Calculated properties

Within r²SCAN+rVV10, the etch step (*CH2)SiF(CH3)2 + HF(g) + H2O(g) → *CH3 + H2O(g) + SiF2(CH3)2(g) (HF breaking the last Si-C back bond, with H2O as the proton's relay) on hydroxylated (101) face of α-cristobalite (SiO2) bearing 4.9 Q³ silanols per nm² (1.63 nm² cell) is found to have a lower bound on the imaginary frequency of the transition state of 668 cm^-1.